DFT results

SevenNet-0 (machine-learned potential) predicts that a neutral missing Au atom (site 1 of 2) in Au3Ag12In (space group P4/mmm) (pure-element reservoirs, 32-atom supercell) has a formation energy of 0.85 eV.
DFT (PBEsol) predicts that a neutral missing Mn atom in BaMg2MnSe4 (space group P2_1/m) (pure-element reservoirs, 32-atom supercell) has a formation energy of 0.95 eV.
PET-MAD-S 1.6 (machine-learned potential) predicts that a neutral Ge vacancy (site 6 of 10) in Ge10Si5C (space group Pm) (64-atom cell, from the pure elements) has a formation energy of 2.28 eV.
AM05 predicts that a neutral missing Se atom in K2PdSe2 (space group Immm) (pure-element reservoirs, 35-atom supercell) (remark: doubtful: it includes the strain energy of another functional's geometry) has a formation energy of 2.41 eV.
r2SCAN+rVV10 predicts that a neutral Sr interstitial in K2SrZn2S4 (space group C2/m) (27-atom cell, from the pure elements) has a formation energy of 0.58 eV.
DFT (r2SCAN) predicts that neutral antisite Se on the Te sublattice (site 1 of 4) in Cd6SSeTe4 (space group P3m1) (pure-element reservoirs, 36-atom supercell) has a formation energy of -0.41 eV.
BEEF-vdW predicts that a neutral missing Cr atom in CrCo2Zn2 (space group I4/mmm) (pure-element reservoirs, 25-atom supercell) (remark: doubtful: it includes the strain energy of another functional's geometry) has a formation energy of 2.16 eV.
hybrid DFT (HSE06) predicts that neutral antisite As on the P sublattice in ordered AlP0.5As0.5 (space group R-3m) (pure-element reservoirs, 32-atom supercell) (remark: doubtful: it includes the strain energy of another functional's geometry) has a formation energy of 0.25 eV.